Computed values

NbMo₃Se₈ (Pmm2); PBE+D3(BJ); atomic volume: 20 Å3/atom
PtNiSi₂ (Pmc2₁); CHGNet 0.3.0 (machine-learned potential); atomic volume: 14 Å3/atom
LaBiAl₂O₆ (P3̄m1); r2SCAN meta-GGA; atomic volume: 13 Å3/atom
Sn₃Ge₄C (P3m1), biaxially strained by -0.75% in the (101̄0) plane; SevenNet-0 (machine-learned potential); atomic volume: 24 Å3/atom